When Cs2RuCl6 in Fm-3m, cubic is calculated with SevenNet-l3i5 (machine-learned potential), the volume per atom is 32.1 A^3/atom.